initially bare α-quartz SiO2(0001), closed by siloxane bridges, then modified (added HF: 4.9 per nm²), recoil ejection of SiF2 from the surface, kick along the outward normal to the group SiF2 as a whole, which has 2 Si-O bonds to the surface and whose Si lies 1.34 Å below the highest atom, 1.44 nm² cell at 0 K
functional: r2SCAN
mean length of its Si-O bonds to the surface (before the kick): 1.60 Å
mean Si-F bond length within the group (before the kick): 1.58 Å
total Bader charge of the group (before the kick): 1.59 e
Bader charge of the kicked Si (before the kick): 3.26 e
mean Bader charge of the O bonded to it (before the kick): -1.61 e